Simulation summary

Calculations on the initial uptake of MoO2Cl2 with no inhibitor on native tungsten oxide, modeled as amorphous WO3 with 4.1 OH groups per nm², relative to amorphous HfO2 with 6.7 OH groups per nm² (under 10 Pa of precursor) with transition-state theory on rev-vdW-DF2//r2SCAN+rVV10 (no better than guessing on published processes) (remark: this method missed its lab check on sticking probabilities; first steps on ideal surfaces, not a film's selectivity; one patch of a glass that a learned potential made; the limits are for a further step that takes 1 s or no time; this approach missed its lab check on selectivity; uptake on oxidised W may be too low) yield a lower limit of log10(uptake rate on oxidized W / uptake rate on HfO2) at 250 °C of -4.0, a lower limit of log10(uptake rate on oxidized W / uptake rate on HfO2) at 400 °C of -4.1, a lower limit of log10(uptake rate on oxidized W / uptake rate on HfO2) at 550 °C of -3.8, an upper limit of log10 of the uptake rate on oxidized W over that on HfO2 at 250 °C of -1.7, an upper limit of log10 of the uptake rate on oxidized W over that on HfO2 at 400 °C of -2.3 and an upper limit of log10 of the uptake rate on oxidized W over that on HfO2 at 550 °C of -2.3.
With scalar-relativistic CCSD(T), we obtain for a single gas-phase pair of neutral Ca and Cs atoms (lowest-lying state found, central collision (b = 0), energy in the centre-of-mass frame) (remark: not checked against measurements) a minimum interatomic separation R_min in a collision at 1 eV of 3.144 Å, a minimum interatomic separation R_min in a collision at 3 eV of 2.492 Å, a minimum interatomic separation R_min in a collision at 30 eV of 1.578 Å, a minimum interatomic separation R_min in a collision at 100 eV of 1.193 Å, a minimum interatomic separation R_min in a collision at 300 eV of 0.887 Å and a minimum interatomic separation R_min in a collision at 1000 eV of 0.612 Å.
Calculations on the etch step F2(g) → F (on a further Si) + F (on the site's neighbour Si and the site's own Sn), with the surface's Si-Sn (the named bond) parted (the first reaction of F2 near the Sn-Si back bond of (*Si)2SnF2; once the site has reacted with 1 F2; Sn in place of the reacting Si atom) on Si(100)-(2×1), with one F on each dimer atom (1.18 nm² cell) with transition-state theory on rev-vdW-DF2//r2SCAN+rVV10 (remark: r2SCAN+rVV10 missed its lab check on barriers; another bond may react more easily; the saddle may be that of another motion) yield a log base 10 of the number of barrier crossings per second per open site from the gas at 25 °C and 1 Torr of 4.2, a log base 10 of the number of barrier crossings per second per open site from the gas at 250 °C and 1 Torr of 3.9 and a log base 10 of the number of barrier crossings per second per open site from the gas at 600 °C and 1 Torr of 3.9.
With PBE0-D3(BJ), we obtain for gaseous [B(SMe)3]2 a permanent dipole moment of 0.01 D, an E(HOMO) of -6.66 eV, a calculated ε_LUMO − ε_HOMO of 6.27 eV, a ZPE of 646.1 kJ/mol, a molar entropy under standard conditions of pressure, 298 K of 653 J/(mol K) and a harmonic wavenumber of the strongest infrared band of 944 cm⁻¹.
With rev-vdW-DF2//r2SCAN+rVV10, we obtain for an inhibitor layer of 3-hexyne (bound by hexyne + H* → C6H11*) on a-SiO2 slab with 4.1 surface OH per nm² (lateral cell area: 1.45 nm²) (remark: r2SCAN+rVV10 missed its lab check on layers' densities and losses; one patch of a glass that a learned potential made; the slab has a lower form; this layer may not form) a differential adsorption reaction energy per molecule, 0 → 0.7 molecules/nm² (negative = exothermic) of -1.61 eV, a differential adsorption reaction energy per molecule, 0.7 → 1.4 molecules/nm² (negative = exothermic) of -1.45 eV, a differential adsorption reaction energy per molecule, 1.4 → 2.1 molecules/nm² (negative = exothermic) of -1.42 eV, a differential adsorption reaction energy per molecule, 2.1 → 2.8 molecules/nm² (negative = exothermic) of -1.32 eV, a differential adsorption reaction energy per molecule, 2.8 → 3.4 molecules/nm² (negative = exothermic) of -1.07 eV and a differential adsorption reaction energy per molecule, 3.4 → 4.1 molecules/nm² (negative = exothermic) of -0.22 eV.
With r2SCAN+rVV10, we obtain for a 3-atom Ni cluster on bare α-Al2O3(0001) (unreacted with the surface) (remark: this method missed its lab check; the heaped form may be barely stable, or a saddle; the flat form isn't level) an energy of the heaped or upright form less the flat-lying form of 0.80 eV.
With scalar-relativistic r2SCAN, we obtain for an isolated pair of neutral Li and Ge atoms (lowest electronic state found, head-on collision, by centre-of-mass energy) (remark: not checked against measurements) a minimum interatomic separation R_min in a collision at 1 eV of 1.633 Å, a minimum interatomic separation R_min in a collision at 3 eV of 1.492 Å, a minimum interatomic separation R_min in a collision at 10 eV of 1.196 Å, a minimum interatomic separation R_min in a collision at 30 eV of 0.908 Å, a minimum interatomic separation R_min in a collision at 100 eV of 0.653 Å and a minimum interatomic separation R_min in a collision at 300 eV of 0.4498 Å.
With DFT (r2SCAN), we obtain for an In atom (with a share of the trapped electrons; neighbours O at 2.16, 2.23, 2.33 and 2.55 Å; nearest metal In at 3.20 Å; 3.32 Å from the defect) at interstitial H (charge -1; as a hydroxyl; nearest metals In at 2.5 Å, In at 2.8 Å, In at 2.8 Å, Ga at 2.8 Å and Zn at 2.9 Å) in amorphous In-Ga-Zn oxide (In:Ga:Zn = 10:1:1) (remark: a learned potential made the glass; it may ionize in a larger cell; metals trap two of the electrons, and in HSE06 such forms are almost never as stable as charge +1; includes a lasting rearrangement of the glass) a Δns in the atomic sphere relative to the same atom without the defect of 0.19.
Calculations on a 6-atom Cu cluster on 4H-SiC(0001), with one H on each top Si atom (lowest form found, unreacted with the surface) with HSE06+D3(BJ)//r2SCAN+rVV10 (remark: the same calculation in r2SCAN+rVV10 missed its lab check; rests on an intact structure that is metastable against reacting with the surface) yield a cluster binding energy per atom vs. separated adatoms on the surface (positive = bound) of 1.50 eV, an Eb/n relative to isolated gas-phase atoms (positive = bound) of 1.96 eV and a fragmentation energy, N → 4 + 2 atoms, both fragments adsorbed of 2.20 eV.
With LC-ωPBE-D3(BJ)/SMD//B3LYP-D4, we obtain for aqueous-phase scission of the germanium–silicon bond in GeH2(SiH3)-SiH3 (a molecular model for SiGe) by the H2F3⁻ ion (direct mechanism with no adduct intermediate, 3 additional explicit waters, etchant concentration 1 mol/L) (remark: this method missed its lab check; ωB97M-V's barriers for Ge and SiGe are far above those from measured etch rates) a ΔG‡ at 25 °C (maximum rise in G from the reactants or any prior minimum) of 181.5 kJ/mol and a log10 of the reaction rate per bond in 1/s from the Eyring equation at 25 °C with 1 M etchant of -19.0.
With transition-state theory on ωB97M-V//PBE0-D3(BJ), we obtain for the gas-phase reaction Sb(SiMe3)3 + H2O → Sb(SiMe3)2(OH) + SiHMe3 (remark: not checked against measurements; the barrier from the reactants' complex may be much higher) a log10 of the pseudo-first-order rate coefficient (s⁻¹) at 200 °C under 100 Pa of the co-reactant of -22.6, a log10 of the pseudo-first-order rate coefficient (s⁻¹) at 300 °C under 100 Pa of the co-reactant of -18.1 and a log10 of the pseudo-first-order rate coefficient (s⁻¹) at 400 °C under 100 Pa of the co-reactant of -15.0.
With ωB97X-D3(BJ), we obtain for gaseous InF3(py)⁺ (doublet, in loosely held pieces, cation of: trifluoro(pyridine)indium) a shortest In–F distance of 1.898 Å and a R_In–N of 4.614 Å.
Calculations on orthorhombic Pca2₁ HfO2 with Ce on 12.5% of cation sites, the dopants ordered in consecutive neighbouring cation planes perpendicular to the polar phase's b axis (zero stress, Hf28Ce4O64 supercell, single domain, axis 1 ∥ long axis, axis 3 ∥ P (fluorite reference)) with DFT (r2SCAN) (remark: not checked against measurements) yield an elastic stiffness constant C11 of 351 GPa, an elastic stiffness constant C22 of 398 GPa, an elastic stiffness constant C33 of 390 GPa, an elastic stiffness constant C23 of 136 GPa, an elastic stiffness constant C13 of 112 GPa and an elastic stiffness constant C12 of 140 GPa.
Calculations on acid hydrolysis of the Si–F bond in Si(OH)F2-F by aqueous H3O⁺ (microsolvated by 3 extra waters, 1 mol/L etchant, associative route) with ωB97M-V/C-PCM//B3LYP-D4 (remark: this method missed its lab check; probably too high, as the hydronium must stay beside the bond) yield a Gibbs free energy of the reactant complex relative to the separated reactants at 25 °C of 38.5 kJ/mol, a Gibbs free energy of the first transition state (Si-O bond formation) relative to the separated reactants at 25 °C of 62.2 kJ/mol, a Gibbs free energy of the first intermediate (adduct) relative to the separated reactants at 25 °C of 63.9 kJ/mol, a relative free energy of the second transition structure (H transfer) at 25 °C, with the sum of the isolated reactants set to zero of 85.9 kJ/mol, a ΔG(separated reactants → adduct Int2) at 25 °C of 63.3 kJ/mol and a TS3 free energy vs. free reactants (H transfer with Si-F bond rupture, 25 °C) of 95.2 kJ/mol.
With r2SCAN+rVV10//rev-vdW-DF2, we obtain for the reaction 3 Ni(acac)2(g) + AlCl3(g) + 9/2 H2(g) → Ni3Al(s) + 6 CH3CCC(CH3)O(g) + 3 HCl(g) + 6 H2O(g) (acac: acetylacetonate) (remark: this method missed its lab check, putting depositions too far uphill) a reaction energy (electronic) of 14.02 eV, a Gibbs free energy change at 200 °C for gaseous reactants and products each at 1 bar of 7.15 eV, a Gibbs free energy change at 300 °C for gaseous reactants and products each at 1 bar of 5.73 eV and a Gibbs free energy change at 400 °C for gaseous reactants and products each at 1 bar of 4.33 eV.
With r2SCAN-D4//ωB97X-D3(BJ), we obtain for the gas-phase dissociative ionization e⁻ + PMe2Ph → PMe2⁺ + Ph + 2 e⁻ (remark: not checked against measurements) a 0 K thermochemical limit for the reaction of 11.31 eV.
With HSE06 on r2SCAN+rVV10 geometries, we obtain for polar orthorhombic Pca2₁ ZrO2 with La on an Zr site paired with a vacant O site at the 180° domain wall on (100) (with the tetragonal pattern reversed and the polar layers in register, charge +1, defect at (0, 0, 0) and (0.25, -0.25, -0.25) of the non-polar parent's cell, 3-fold O site, one defect per 51 Å² of wall) (remark: not checked against measurements; uncorrected for its images' field, which can attract the wall) an abs(E_domain 1 − E_domain 2) of the defect of 0.084 eV.
With HSE06 on r2SCAN geometries, we obtain for an O atom (bonded to 1 In and 3 Zn at 1.94 to 2.20 Å) in In-Ga-Zn oxide (amorphous, 1:1:2 metal atomic ratio) (quenched sample no. 1, free of defects) (remark: such values missed their lab check; a learned potential made the glass; the sign means little, as η is near 1) a ¹⁷O quadrupolar coupling constant C_Q of -1.74 MHz.
With r2SCAN ΔSCF on r2SCAN+rVV10 geometries, we obtain for a C atom (in C6H12; bonded to 3 H and C; one of 2 alike) of reacted 3-hexyne (turned into C6H11 (with H from the slab, on H and Ru)) on Ru(0001)-(1×1)-H with H in all fcc hollows (surface coverage 0.99 nm⁻²) (remark: not checked against measurements; other products may be lower) a core-level C 1s binding-energy shift (relative to C bonded to 3 H and C in gaseous hexyne, after adding the adsorbate-free surface's work function) of -1.30 eV, an initial-state part of the C 1s shift (relative to C bonded to 3 H and C in gaseous hexyne, after adding the adsorbate-free surface's work function) of 0.48 eV and a final-state (screening) part of the C 1s shift (relative to C bonded to 3 H and C in gaseous hexyne, after adding the adsorbate-free surface's work function) of -1.78 eV.
With binary-encounter-Bethe (BEB) theory on Hartree-Fock orbitals with an ωB97M-V threshold, we obtain for gaseous P(NH2) (name: amidophosphorus) (remark: not checked against measurements; a ground state's spin is unsure) a total ionization cross section at an incident electron energy of 50 eV of 6.21 Å², a total ionization cross section at an incident electron energy of 70 eV of 6.34 Å², a total ionization cross section at an incident electron energy of 100 eV of 5.99 Å², a total ionization cross section at an incident electron energy of 200 eV of 4.57 Å², a total ionization cross section at an incident electron energy of 500 eV of 2.60 Å² and a total ionization cross section at an incident electron energy of 1000 eV of 1.56 Å².
With DFT-PBEsol, we obtain for 4H hexagonal Ag (remark: not checked against measurements) a ballistic conductance per unit area across the (0001) plane of 0.861 ×10¹⁵ S/m², a ballistic conductance per unit area across the (10-10) plane of 0.858 ×10¹⁵ S/m², a ballistic conductance per unit area across the (11-20) plane of 0.924 ×10¹⁵ S/m², a ballistic conductance per unit area across the (10-11) plane of 0.865 ×10¹⁵ S/m² and a direction-averaged specific Sharvin conductance of 0.882 ×10¹⁵ S/m².
With harmonic transition-state theory on optB88-vdW//rev-vdW-DF2, we obtain for the decomposition of chemisorbed or physisorbed CH3CCHC(CH3)O to surface-bound CH3CCHCCH3 and O on Al/Ni-terminated NiAl(110) (remark: the same calculation in rev-vdW-DF2 missed its lab check on barriers) a decadic logarithm of the forward rate coefficient in s⁻¹ at 200 °C of 9.6, a decadic logarithm of the forward rate coefficient in s⁻¹ at 300 °C of 10.2, a decadic logarithm of the forward rate coefficient in s⁻¹ at 400 °C of 10.7 and a log10 kb (s⁻¹ per site, unit coverages) at 300 °C of 5.6.
With rev-vdW-DF2, we obtain for the reaction MoCl5* + Al* → MoCl4* + AlCl* on Mo(110) (remark: this method missed its lab check; close to its periodic image, so may depend on the cell's size; only an estimate, as no saddle converged; further bonds break past the saddle) a ΔE‡ from the separately adsorbed reactants of 0.34 eV.
Calculations on the reaction H* + H* → H2(g) (recombinative desorption) at neighbouring atoms of two dimers in one row (Si-H and Si-H) on H-passivated Si(001)-(2×1) with one Ge atom immediately below the reaction site (2.36 nm² slab cell) with r2SCAN+rVV10 yield a TS distance between the two H atoms that become bonded of 0.79 Å, a TS bond length of the shorter of the two Si–H bonds that are cleaved of 2.31 Å, a transition-state interatomic distance of the Si–H bond broken in the reaction, larger of two values of 2.31 Å and a lower bound on the imaginary frequency of the transition state of 304 cm⁻¹.
With PBE0-D3(BJ), we obtain for the gas-phase reaction TeEt2 + NH3 → TeEt(NH2) + C2H6 an imaginary frequency of the transition state (absolute value) of 1809 cm⁻¹, a d(N-H) of the breaking bond in the transition state of 1.290 Å, a d(Te-C) of the breaking bond in the transition state of 2.756 Å, a forming C-H bond length in the transition state of 1.386 Å and a forming Te-N bond length in the transition state of 2.269 Å.
With r2SCAN+rVV10, we obtain for wurtzite GaN alloyed with Ca and Si at 12.5% and 12.5% of the cation sites, respectively (zero external stress, random alloy modelled by one Ga36Ca6Si6N48 SQS) a CN_eff(N) of 3.5 and an average length of bonds to N of 1.916 Å.
With HSE06 on r2SCAN geometries, we obtain for an O atom (neighbours Ga at 2.03 Å (which has 4 O), Zn at 2.04 Å (4 O), In at 2.09 Å (6 O), Zn at 2.11 Å (4 O); 3.61 Å from the defect) at interstitial H (charge -1; as H on metal; nearest metals Zn at 1.7 Å, In at 2.1 Å, Zn at 2.9 Å, Ga at 3.0 Å and In at 3.2 Å) in amorphous form of InGaZnO4 (remark: such values missed their lab check; a learned potential made the glass; usually not the lowest form at this charge; includes a lasting rearrangement of the glass) a ¹⁷O quadrupolar coupling constant C_Q of -2.46 MHz and an electric field gradient asymmetry parameter of 0.49.
With DFT (r2SCAN), we obtain for Y-substituted AlN in the rocksalt structure (Y cation-site fraction 8.33%) (zero external stress, random alloy modelled by one Al44Y4N48 SQS) (remark: the same calculation in r2SCAN+rVV10 missed its lab check) a relative energy with respect to the wurtzite phase of 378.3 meV per formula unit.
Calculations on an O atom (bonded to 1 In and 3 Zn; to 1 In and 4 Zn without the defect; 3.22 Å from the defect) at an O vacancy (charge +2; the missing O was bonded to 2 In and 2 Zn; nearest metals In at 1.6 Å, Zn at 2.8 Å, In at 2.8 Å, Zn at 3.2 Å and Zn at 3.2 Å) in amorphous In-Zn oxide (In:Zn = 1:3) with HSE06 on r2SCAN geometries (remark: such values missed their lab check; a learned potential made the glass; includes a lasting rearrangement of the glass) yield a ¹⁷O quadrupolar coupling constant C_Q of -2.38 MHz.
With transition-state theory on rev-vdW-DF2//r2SCAN+rVV10, we obtain for the reaction [C8H20NSi]* + HfCl4 → Cl* + [C8H20NSi]HfCl3* at a full inhibitor layer of butyl(dimethylamino)dimethylsilane (bound by SiMe2(nBu)(NMe2) → SiC8H20N* + ½ H2; 1.3 per nm²) on clean (111) facet of Cu (surface cell area 1.48 nm², p = 10 Pa) (remark: not checked against measurements; with estimated vibrations) a log10 of the rate constant from the adsorbed state in s⁻¹ at 250 °C of 2.3.
With DFT (LDA), we obtain for TiO2 with a rutile-type crystal structure ((110) film strained 50% of the way to the lattice of IrO2, space group Cmm2, the ideal rutile cell's axes a ≤ b) (remark: not checked against measurements) a cell parameter a of 4.499 Å, a cell parameter along the b axis of 4.499 Å, a lattice constant c of 3.029 Å, a cell volume per formula unit of 30.66 Å3 and a maximum deviation from 90° of the angles between lattice vectors of 0.1 deg.
With hybrid DFT (HSE06), we obtain for the point defect Co_i in alpha-AlF3 (remark: a lower state may be missing; less sure for a partly filled d or f shell; a charge may not be stable; the host's gap may be too narrow; this method missed its lab check) a double acceptor level (−1/−2) above Ev of 10.42 eV and a double acceptor level (−1/−2) below Ec of 0.11 eV.